Task: estimate the HSE12s result for the (001) surface of Ta5NbMo6 (Immm) (20.3 Å film).
Answer: WF 4.72 eV

Task: estimate the GAM result for hexagonal Rh3Ru (0001) (P6_3/mmc) (4.3 Å thick film).
Answer: WF 4.99 eV

Q: What does PBEsol+SOC give for the (110) surface of TiCoNiCu (P4mm) (6.3 Å film)?
A: The WF is 4.72 eV.

Q: What does DFT-PBEsol give for tetragonal CoIrTa4 (101) (P4/mcc) (9.8 Å thick film)?
A: The WF is 4.50 eV.

Q: What does DFT-r2SCAN give for a (001)-cut slab of Zn4Au2Zr3 (approximately 14 Å in thickness, {10-11}-oriented in the parent hexagonal frame, mercury in place of the outermost zinc)?
A: The WF is 4.35 eV.

Task: estimate the r²SCAN+SOC result for hexagonal SnPd2 (10-10) (P-62m) (19.2 Å thick film).
Answer: WF 4.63 eV

Task: estimate the rev-vdW-DF2 result for a (110)-cut slab of MoO2 (thickness of about 10 Å, with substitution of the outermost O by Se).
Answer: WF 4.93 eV

Task: estimate the DFT-PBEsol result for a (110)-cut slab of AgPd2Sb (thickness ≈ 9 Å, indices referred to the ordered cell).
Answer: WF 4.69 eV

Q: What does r²SCAN+rVV10 give for the (010) surface of Zr2CoNi (P21/m) (8.0 Å film)?
A: The WF is 4.07 eV.

Task: estimate the vdW-DF2 result for monoclinic Sn2NiCu2Au (100) (C2/m) (13.0 Å thick film).
Answer: WF 4.72 eV

Task: estimate the r²SCAN+SOC result for the (110) surface of La2IrPd (Fm-3m) (5.0 Å film).
Answer: WF 2.63 eV

Task: estimate the r²SCAN+SOC result for the (001) surface of Pt4AuSn (P21/m) (20.8 Å film).
Answer: WF 5.08 eV

Task: estimate the DFT-r2SCAN result for a (11-20)-cut slab of La3Ba (~11 Å thick).
Answer: WF 2.59 eV

Q: What does DFT-PBEsol give for the (001) surface of SrCuO4 (P-1) (18.4 Å film)?
A: The WF is 4.91 eV.

Q: What does DFT-HSE06 give for the (11-20) surface of MgYbGa4 (P-6m2) (6.5 Å film) (remark: doubtful: the cells may differ in a second way, such as a distortion that only some of them made, so their differences needn't come from the stated change)?
A: The WF is 4.07 eV.

Task: estimate the DFT-PBEsol result for the (11-20) surface of RbGeVCl6 (P312) (9.8 Å film).
Answer: WF 5.10 eV

Q: What does EV93 give for the (11-20) surface of Zr4ZnGaC2 (P-6m2) (4.9 Å film)?
A: The WF is 2.85 eV.

Q: What does HISS give for tetragonal Rh2Ru (001) (I4/mmm) (11.3 Å thick film)?
A: The WF is 4.79 eV.

Q: What does DFT-PBEsol give for hexagonal CaBa3 (11-20) (P-6m2) (8.4 Å thick film) (remark: doubtful: a label or description may not fit the structure that was computed)?
A: The WF is 2.44 eV.

Q: What does DFT (LDA) give for cubic Ti3Sb (111) (Pm-3m) (4.7 Å thick film)?
A: The WF is 4.34 eV.

Q: What does DFT-HSE06 give for tetragonal NiY5Se4 (001) (I4/m) (11.4 Å thick film)?
A: The WF is 3.12 eV.

Task: estimate the r²SCAN+SOC result for the (110) surface of Sc2AgGa (P4/mmm) (9.3 Å film).
Answer: WF 3.80 eV

Task: estimate the DFT-r2SCAN result for tetragonal ScLa4 (110) (I4/mmm) (5.1 Å thick film).
Answer: WF 2.75 eV

Task: estimate the DFT (LDA) result for the (110) surface of MgIr4 (I4/m) (8.6 Å film).
Answer: WF 5.20 eV

Q: What does DFT-HSE06 give for a (100)-cut slab of V4N3 (~8 Å thick)?
A: The WF is 3.31 eV.

Task: estimate the DFT-r2SCAN result for the (010) surface of Sc3AsSe2 (C2/m) (17.2 Å film).
Answer: WF 3.41 eV

Q: What does DFT-PBEsol give for tetragonal CrPrO4 (110) (I4_1/amd) (5.1 Å thick film)?
A: The WF is 4.62 eV.

Task: estimate the DFT-r2SCAN result for tetragonal Zn2Mg2Sr (100) (I4/mmm) (13.3 Å thick film).
Answer: WF 3.34 eV

Task: estimate the WC result for the (100) surface of Rb2RuCl5Br (I4mm) (3.5 Å film).
Answer: WF 5.36 eV

Q: What does BEEF-vdW give for cubic IrK2Br6 (111) (Fm-3m) (17.6 Å thick film)?
A: The WF is 6.15 eV.

Task: estimate the DFT (LDA) result for orthorhombic PtNbSi (010) (Pnma) (5.7 Å thick film).
Answer: WF 4.66 eV

Q: What does WC give for hexagonal AlPt5 (10-10) (P-62m) (16.6 Å thick film)?
A: The WF is 5.30 eV.